First-principles data

[DFT (r2SCAN)] β-Ga2O3 (space group C2/m), Be on Ga's site next to C on O's site, charge +1, on the O site with 3 Ga at 1.84 to 1.94 Å and the Ga site with 4 O at 1.84 to 1.87 Å (remark: such values missed their lab check): O 1s XPS binding energy shift from the pristine host (initial-state approximation, one atom 1.9 Å away from the defect center) = 2.17 eV, initial-state contribution to the O 1s XPS binding-energy shift from the pristine crystal, averaged over 2 atoms 2.3 Å from the defect centre = -0.15 eV, O 1s XPS binding energy shift from the pristine host (initial-state approximation, one atom 2.8 Å away from the defect center) = 0.50 eV, O 1s XPS binding energy shift from the pristine host (initial-state approximation, one atom 2.9 Å away from the defect center) = 0.63 eV, O 1s XPS binding energy shift from the pristine host (initial-state approximation, one atom 3.0 Å away from the defect center) = 0.48 eV, O 1s XPS binding energy shift from the pristine host (initial-state approximation, one atom 3.4 Å away from the defect center) = -0.11 eV
[DFT (r2SCAN)] monoclinic ZrO₂ (space group P2₁/c), Cu dopant on a Zr site (Cu_Zr), charge state -1 (remark: such values missed their lab check; the ground state's spin is unsure): O 1s XPS binding energy shift from the pristine host (initial-state approximation, one atom 1.8 Å away from the defect center) = 0.33 eV, initial-state O 1s core-level binding energy shift relative to pristine bulk for an atom 1.9 Å from the defect center (3rd highest value among 3 inequivalent site types at that distance) = 0.32 eV, O 1s BE shift vs. defect-free bulk in the initial-state approximation (single atom 1.9 Å from the defect centre, 2nd highest in value of 3 environments at this distance) = 0.39 eV, initial-state O 1s BE shift vs. pristine bulk (one atom at 1.9 Å from the defect center, highest-valued of 3 distinct environments there) = 0.57 eV, O 1s XPS binding energy shift from the pristine host (initial-state approximation, one atom 2.9 Å away from the defect center) = -0.70 eV, O 1s binding energy shift from the defect-free crystal in the initial-state approximation, for one atom 3.0 Å from the defect centre (lower value of 2 site types at this distance) = -0.63 eV